First-principles data

hexagonal La2O3 (space group P-3m1, No. 164), substitutional Fe on the La site, charge +2, spin 7/2, about Cs symmetry, nucleus: La with 7 O at 2.33 to 2.71 Å, 5.87 Å from the atom with the most spin, mean of 2 alike by PBEsol on HSE06 geometries (remark: not a gapped ground state in this method) → net spin on the atom (in its Voronoi cell) 0.011 electrons
cubic Y2O3, defect pair of substitutional N on the O site and substitutional Ge on the Y site, charge +1, spin 1/2, on the Y site with 6 O at a mean 2.28 Å, about C1 symmetry, nucleus: N with 1 Ge at 1.86 Å and 3 Y at 2.54 to 2.64 Å, part of the defect and with the most spin by DD-PBE0 on HSE06 geometries → isotropic ¹⁴N hyperfine coupling a 22.8 MHz, axial ¹⁴N hyperfine coupling b (A∥ = a + 2b) 38.2 MHz, net spin on the atom (in its Voronoi cell) 0.871 electrons
zinc-blende Si0.5Ge0.5, substitutional Hg on the Si site, an ordered alloy, charge -1, spin 1/2, about Cs symmetry, nucleus: Ge with 3 Si at 2.36 to 2.39 Å and 1 Hg at 2.51 Å, 4.1 Å from the atom with the most spin, mean of 2 alike by PBEsol on HSE06 geometries (remark: sensitive to the k-mesh) → net spin on the atom (in its Voronoi cell) 0.033 electrons
GaN, defect pair of a missing N atom and substitutional Sc on the Ga site, most stable geometry for each charge state by HSE06 (remark: not checked against measurements) → lowest principal value of the elastic dipole (positive if it expands the crystal) (charge 0) -1.5 eV, middle principal value of the elastic dipole (positive if it expands the crystal) (charge 0) 2.4 eV, highest principal value of the elastic dipole (positive if it expands the crystal) (charge 0) 8.1 eV
monoclinic (P21/c) HfO2 with Gd on 6.25% of the cation sites and compensating vacancies on 1.56% of the O sites, clamped to the polar phase's (111) plane at +2% biaxial strain, in its own lowest orientation, one quasi-random Hf30Gd2O63 cell by r²SCAN (remark: not checked against measurements) → energy relative to the polar Pca21 film -2.8 meV per formula unit
(001)-oriented polar orthorhombic Hf0.5Zr0.5O2 (space group Pca2_1) between short-circuited (110)-oriented molybdenum electrodes, 8 cation planes thick, ordered alloy, bcc Mo strained to fit the film, abrupt single-domain model, polarization counted from cubic fluorite, with W in place of all the outermost cations and 1 O added for each outermost cation at its top interface, polarized away from the top interface by r2SCAN+rVV10 (remark: not checked against measurements; the film became distorted at an interface) → shift of the top interface's electron barrier from the stoichiometric interface's 0.84 eV
m-HfO2, defect pair of substitutional Ta on the Hf site and substitutional C on the O site, charge 0, spin 1/2, on the O site with 4 Hf at a mean 2.20 Å, about C1 symmetry, nucleus: C with 1 Ta at 2.03 Å and 3 Hf at 2.25 to 2.34 Å, part of the defect and with the most spin by r2SCAN on HSE06 geometries (remark: this charge is never the stable one) → net spin on the atom (in its Voronoi cell) 0.680 electrons
zircon-type ZrSiO4, defect pair of a missing O atom and substitutional Y on the Zr site, charge -1, atom: Y with 7 O at 2.23 to 2.39 Å, part of the defect by r2SCAN ΔSCF (remark: such values missed their lab check, which had only other elements) → core-level Y 3d binding-energy shift (relative to Y on Zr's site at charge -1) 0.11 eV, initial-state part of the Y 3d shift (relative to Y on Zr's site at charge -1) 0.35 eV, final-state (screening) part of the Y 3d shift (relative to Y on Zr's site at charge -1) -0.24 eV
the reaction cyclo[CH(SiI)CHCHCHCH]* → (Cp)* + SiI* on Ni/Si-terminated NiSi(010) (axes b < a < c) by r2SCAN+rVV10//rev-vdW-DF2 (remark: the same calculation in rev-vdW-DF2 missed its lab check) → activation barrier from the adsorbed reactant 0.82 eV
AlCl3 adsorbed on Al/Co-terminated CoAl(110) precovered with 3.3 PF3 per nm², 0.91 nm² cell by rev-vdW-DF2 (remark: this method missed its lab check on clean surfaces) → adsorption energy (negative if bound) -1.91 eV
In2O3 (Ia-3) with Mo on 1.56% of the In sites (4.8×10²⁰ cm⁻³), periodic array of neutral dopants, site beside 6 O, at the undoped r2SCAN lattice, site symmetry -3, no spin-orbit coupling by LAK on r2SCAN geometries (remark: not checked against measurements; another form is close in energy, and other methods may prefer it; one dopant per cell can't show mixed charge states; dopant states pin the Fermi level, so the carrier count is an estimate) → number of free electrons per dopant 0.29
alpha-Al2O3 (space group R-3c), Hf on Al's site next to a vacancy of O, charge -2, spin 1/2, about C1 symmetry, nucleus: O with 3 Al at 1.83 to 1.99 Å and 1 Hf at 2.11 Å, 2.11 Å from the atom with the most spin by PBEsol on HSE06 geometries → isotropic ¹⁷O hyperfine coupling a -7.31 MHz, axial ¹⁷O hyperfine coupling b (A∥ = a + 2b) -6.67 MHz, quadrupole coupling eQVzz/h of ¹⁷O 2.87 MHz, net spin on the atom (in its Voronoi cell) 0.070 electrons